With harmonic transition-state theory on r²SCAN+rVV10//rev-vdW-DF2, we obtain for CHCO(a) → CH(a) + CO(a) on the ruthenium (0001) surface (remark: the same calculation in rev-vdW-DF2 missed its lab check on barriers) a log10 kf(200 °C) in s⁻¹ of 9.3, a log10 kf(300 °C) in s⁻¹ of 10.1, a log10 kf(400 °C) in s⁻¹ of 10.6 and a lg(k_rev/s⁻¹) at 300 °C, site-normalised, unit coverages of 0.7.

With harmonic transition-state theory on rev-vdW-DF2, we obtain for the reaction CH2* + O* → CH* + OH* on Mo(110) (remark: this method missed its lab check on barriers) a log10 of the forward rate coefficient in s⁻¹ per surface site at 200 °C, for unit coverages of the reactants of 1.4, a log10 of the forward rate coefficient in s⁻¹ per surface site at 300 °C, for unit coverages of the reactants of 3.3, a log10 of the forward rate coefficient in s⁻¹ per surface site at 400 °C, for unit coverages of the reactants of 4.7 and a lg(k_rev/s⁻¹) at 300 °C, site-normalised, unit coverages of 7.2.